Computed values

- antifluorite Li₂O: MACE-MPA-0 (machine-learned potential) E_f -1.91 eV/atom [experiment: formation enthalpy = -142.6 kcal/mol (anti-fluorite, 298 K)]
- Ca2Pt3CuGa4 [P-4m2], Ag substituting for Cu, 1 in 4: HSE06 substitution energy 0.13 eV